Simulation summary

compound; symmetry; theory; remark; net magnetization [Bohr magnetons per atom]
LiGdMo2O8; I-4; r2SCAN+U; the magnetic order is undecided; 0.6
InGeTe3; No. 148; vdW-DF-cx; -; 0.0
La4Te2I3; No. 164; HSE06+D3; -; 0.0
Ca2AsCl; No. 166; r2SCAN+rVV10; -; 0.0
PtSeS; No. 156; DFT (r2SCAN); -; 0.0
Ni2BaGe; No. 59; DFT (r2SCAN); -; 0.0
SnZr2Y; No. 63; DFT (r2SCAN); -; 0.0
TaBaSe3; No. 194; r2SCAN+rVV10; -; 0.0
Sn2TiO4; No. 135; hybrid DFT (HSE06); -; 0.0
Ga2In6PtO8; No. 225; DFT (r2SCAN); -; 0.0
Mn2CaO4 marokite; -; r2SCAN+U; -; 0.0
Nb2Zr2C3; No. 12; DFT (r2SCAN); -; 0.0
Ba3ThS7; Imm2; r2SCAN+rVV10; -; 0.0
LiCoSbO4; Imma; DFT (r2SCAN); -; 0.0
Ga2Fe6B; No. 189; DFT (r2SCAN); -; 1.7
BiAsTeSe2; No. 160; optB88-vdW; -; 0.0